r2SCAN predicts that KHgRu2O8 [P-1] has an energy separation to the next valence band of the same spin of 0.16 eV.